Computed values

[BLYP] ZnCdSe2 (R3m), 1 + 1 superlattice: mean atomic volume = 28.4 Å^3/atom